{"formula": "reaction CO* → C* + O* on Si-terminated CoSi2(111)", "xc": "rev-vdW-DF2", "remark": "not checked against measurements; the surface itself rearranges", "surface reaction energy ΔE, each adsorbate in its own cell [eV]": 1.48}